* gas-phase reaction Al(CH2CHCH2)(C2H5)2 → Al(CH2CHCH2)(C2H5) + C2H5: a collision-limit estimate on PBE0-D3(BJ) with Lindemann falloff (remark: not checked against measurements) log10 of an upper bound on the rate constant in s⁻¹ (300 °C, in 100 Pa of N2) -6.8
* gas-phase reaction Al(CH3CH(CH2)CH3)2F → Al(CH3CH(CH2)CH3)F + CH3CH(CH2)CH3: a collision-limit estimate on r²SCAN-D4//PBE0-D3(BJ) with Lindemann falloff (remark: not checked against measurements) log10 of an upper bound on the rate constant in s⁻¹ (300 °C, in 100 Pa of N2) -7.0